Ca₄Zn₃CdSi₄ in Imm2, no. 44
functional: vdW-DF-C09
remark: doubtful: it includes the strain energy of another functional's geometry
enthalpy of mixing ΔH_mix from the P63/mmc end members CaZnSi and CaCdSi: 10.40 meV/atom